Calculated properties

Compound; System; Functional; ¹³C hyperfine A-tensor eigenvalue closest to zero [MHz]; Intermediate-magnitude principal value of the ¹³C hyperfine tensor [MHz]; Principal ¹³C hyperfine coupling constant of largest magnitude [MHz]; Core contribution to A_iso(¹³C) [MHz]
4H-SiC; copper at the silicon position, 4H polytype, charge -2, spin 1/2, on the hexagonal site of Si, about Cs symmetry, nucleus: C with 3 Si at 1.82 to 1.85 Å and 1 Cu at 2.01 Å, 2.01 Å from the atom with the most spin, mean of 2 alike; hybrid DFT (HSE06); 25.1; 25.4; 77.4; -19.1